P substituting for N (site 1 of 3) in Hf3Cr2C2N3 [R3m] (1 in 12) was studied in PBEsol, where its density of states within about 0.4 eV of the Fermi energy equals 0.454 states/eV per atom, its spin polarization around the Fermi energy equals 38.37 % and its maximum site-projected spin moment equals 1.885 μ_B. A neutral Mo vacancy defect in V3Mo [Fm-3m] (cell size N_atoms = 32) was studied in mBEEF, where its density of states within about 0.4 eV of the Fermi energy equals 1.364 states/eV per atom. La6Rh2CoAu [R3] was studied in r2SCAN, where its density of states within about 0.4 eV of the Fermi energy equals 0.813 states/eV per atom. Within PBEsol, TaTi7Ru6Cu2 [C2/m] (far pair) is found to have a density of states within about 0.4 eV of the Fermi energy of 0.578 states/eV per atom and a pairwise interaction energy ΔE_int (positive = repulsive) of 0.147 eV.